First-principles data

AgCu2Al2 [P4/mbm, #127], neutral Al on the Ag site, 40-atom simulation cell by r2SCAN+D4 → average DOS within approximately ±0.4 eV of the Fermi level 0.270 states/eV per atom
Zr2NiAl8 [P4/mmm, #123], neutral Al monovacancy (site 2 of 3), 33-atom simulation cell by LDA → average DOS within approximately ±0.4 eV of the Fermi level 0.353 states/eV per atom
delafossite YbAgO2, neutral H interstitial, 28-atom simulation cell by r2SCAN (remark: doubtful) → average DOS within approximately ±0.4 eV of the Fermi level 2.341 states/eV per atom
Ca2Rh3P [R-3m], Ni substituting for Rh, 1 in 12 by SCAN+rVV10 → average DOS within approximately ±0.4 eV of the Fermi level 0.464 states/eV per atom